Computed values

## amorphous HfO<sub>2</sub> with 6.7 OH/nm², HfCl4 adsorbed on a full inhibitor layer of butyltrihydroxysilane (bound by Si(nBu)(OH)3 + OH* → SiC4H11O3* + H2O; 4.2 per nm²), surface cell area 1.19 nm²
transition-state theory on optB88-vdW//r2SCAN+rVV10 results
remark: not checked against measurements; one patch of a glass that a learned potential made; the reference layer relaxed to a lower form; with estimated vibrations
Arrhenius desorption activation energy of the intact molecule at 250 °C: 0.58 eV
150 °C rate constant for desorption as the intact molecule, as log10(k/s⁻¹): 9.5
250 °C rate constant for desorption as the intact molecule, as log10(k/s⁻¹): 10.8
350 °C rate constant for desorption as the intact molecule, as log10(k/s⁻¹): 11.7